Computed values

r²SCAN gives ScGaTe2Se [Pnma] a density of 5.06 g/cm³ and a cohesive energy of 3.87 eV/atom.

r2SCAN+rVV10 predicts that Tl2InAlP4 [I-4] has a shear modulus of 34 GPa and a Young's modulus of 88 GPa.

HSE predicts that SnSO4 [Pnma] has a computed least direct gap of 5.47 eV.

r²SCAN gives a (20-21)-oriented Ti2Fe3Zn surface [P-3m1] a work function of 3.63 eV.

r2SCAN, averaged at 300 K, over all directions predicts that ZnBe4S5 [Cmc21] has a mean hole mass of 1.03 mₑ.

r2SCAN+rVV10 gives KLaHf2Au4Ga4 [P-6m2] a formation energy of -0.60 eV per atom.

r2SCAN+rVV10 gives Cs2WO(O2)F4 [P1] a volume of 17.8 Å³ per atom.

r2SCAN+rVV10 predicts that Li2SiS3 [Cmc21] has a shear modulus of 19 GPa and a Young's modulus of 49 GPa.

r²SCAN predicts that Ca5In2Te6 [R-3m] has a shear modulus of 19 GPa and a Young's modulus of 46 GPa.

r²SCAN predicts that a (310)-oriented VMo2Si6 surface [Immm] has a work function of 4.05 eV.

r2SCANh predicts that Cs4Cd6S9 [P1] has a computed least direct gap of 2.86 eV, a density of 4.37 g/cm³ and an energy above competing phases of 33 meV/atom.

revTPSS gives TiTaMo4 [P4/mmm] a formation energy of -0.16 eV per atom.